Calculated properties

At the r2SCAN meta-GGA level, Ca-site Au in CaF₂ (calcium difluoride) (Fm-3m, #225) shows a d_min(Au–F), q = +3 of 1.95 Å, an Au dopant offset from the lattice site at q = +3 of 0.01 Å, a d_min(Au–F), q = 0 of 2.19 Å, an Au dopant offset from the lattice site at q = 0 of 0.00 Å, a d_min(Au–F), q = -3 of 2.81 Å and an Au dopant offset from the lattice site at q = -3 of 1.18 Å.